* Nb3KRb2O9 [P3m1, trigonal]: PBEsol electron effective mass 0.81 m_e
* In3SeF7 [P3m1]: LDA (remark: without LO-TO splitting) highest zone-center phonon 448 cm-1
* SnSrS3(11-20) surface [R-3, rhombohedral], 10.2 Å film: r2SCAN+rVV10 computed smallest direct gap 1.487 eV
* Rh2SmGe2 [I4/mmm, tetragonal]: r2SCAN+SOC magnetic moment 1.15 μB/atom
* W13Ta3 [Amm2, orthorhombic], V_{Ta}[0] (next to 1 Ta and 7 W), 32-atom cell: HSE06 density of states within about 0.4 eV of the Fermi level 0.402 states/eV per atom
* Cd3ZnPt4Hf4 [P-1, triclinic]: r²SCAN density 14.41 g/cm³, mean distance to the nearest neighbour 2.729 Å, lattice constant a 4.920 Å, lattice constant b 7.144 Å, lattice constant c 7.145 Å, mean distance from Zn to its 12 nearest neighbours 2.940 Å
* K3Ta2PbO9 [P-3m1], Ba substituting for K (site 1 of 2), 1 in 6: r2SCAN-L (remark: doubtful: it includes the strain energy of another functional's geometry) substitution energy -4.54 eV
* Zn3Au4Y(10-10) surface [R-3m, rhombohedral], 3.8 Å film: PBEsol (remark: doubtful) density of states within about 0.2 eV of the Fermi level 0.455 states/eV per atom
* CuTi2H2(100) surface [I4/mmm, tetragonal], 7.8 Å film: PBEsol work function 3.92 eV
* Ag2SrTe2(11-20) surface [P-3m1, trigonal], 9.3 Å film: HSE06 mean distance to the nearest neighbour 2.889 Å, distance between the film's outermost nuclei 7.447 Å, shortest distance between two atoms 2.768 Å
* Ni2La2O5 [C2/c, monoclinic]: N12 (remark: doubtful: it includes the strain energy of another functional's geometry) formation energy -2.20 eV/atom
* Ga7InTeSe7 [P3m1, trigonal]: HISS computed widest gap near the Fermi level 1.234 eV, computed gap between filled and empty levels 1.234 eV
* Ga3In4P6As [Imm2, orthorhombic], S_{P} (site 6 of 6), 1 in 12: r2SCAN+SOC (remark: doubtful: it includes the strain energy of another functional's geometry) substitution energy 0.44 eV
* Al6MoTi [P4/mmm, tetragonal], Ge_{Al} (next to 8 Al and 4 Ti), 1 in 24: r²SCAN lattice constant a 3.788 Å, lattice constant c 8.432 Å, mean distance from the doped site to its 12 nearest neighbours 2.777 Å, change in volume per atom -0.061 %
* TaPO5 [P4/nmm, tetragonal], V_{Ta}[0], 28-atom cell, from the pure elements: MACE-MPA-0 (machine-learned potential) formation energy 18.30 eV
* FrK2NbO4 [I-42m], (100) surface, 6.5 Å film: PBEsol ionization potential 5.19 eV
* BiAgSr2(110) surface [Fm-3m, cubic], 8.4 Å film: HSE12s computed band gap 0.00 eV
* PtPd7W2Mo2 [Pmm2, orthorhombic]: PBEsol volume 14.6 Å³/atom
* CoTi2S4 [C2/m]: HSE06 density of states within about 0.2 eV of the Fermi level 0.464 states/eV per atom
* ZnCaP(001) surface [C2/m, monoclinic], 12.5 Å film: HSE06 surface energy 0.52 J/m2
* SmAsTe [Pnma], (010) surface, 8.1 Å film: SevenNet-l3i5 (machine-learned potential) surface energy 0.77 J/m2
* USb2O6 [C2/m], neutral O vacancy (next to 1 Sb), 36-atom cell: rVV10 largest shift of a host atom 0.359 Å
* BaSiF6 [Fm-3m], (110) surface, 12.1 Å film: TASK ionization potential 7.93 eV
* RhCa2 [Fm-3m, cubic], Pb_{Rh}, 1 in 16: r²SCAN lattice constant a 6.920 Å, mean distance from the doped site to its 8 nearest neighbours 3.178 Å, change in volume per atom 1.798 %
* Ta2S3 [P2_1/m, monoclinic]: GAM (remark: doubtful: it includes the strain energy of another functional's geometry) formation energy -0.50 eV/atom
* Mg2WRh3 [P4/mmm], Ru substituting for Rh (next to 8 Mg and 4 Rh), 1 in 12: rev-vdW-DF2 density of states within about 0.4 eV of the Fermi level 0.707 states/eV per atom
* CuLi6B4O10 [P1, triclinic], V_{O}[0] (site 4 of 10), 42-atom cell, from the pure elements: HSE06 (remark: doubtful: it includes the strain energy of another functional's geometry) formation energy 5.61 eV
* Sn2Pd3Au2 [C2/m, monoclinic]: r2SCAN+SOC density of states within about 0.4 eV of the Fermi level 0.341 states/eV per atom
* PuH3 [P-3m1, trigonal], Y_{Pu}, 1 in 12: HSE06 density of states within about 0.4 eV of the Fermi level 0.014 states/eV per atom, net spin moment of the cell 5 μB, largest spin moment on one atom 4.101 μB
* AuMg3 [P31m, trigonal], Ni_{Au}, 1 in 18: r²SCAN density of states within about 0.4 eV of the Fermi level 0.280 states/eV per atom
* ZrSeTe [P2_1/m, monoclinic], sheet, 1 layer: r²SCAN (remark: doubtful: it includes the strain energy of another functional's geometry) formation energy -1.30 eV/atom
* AgCu [R-3m], (11-20) surface, 8.3 Å film: rMS-RPBEl work function 4.06 eV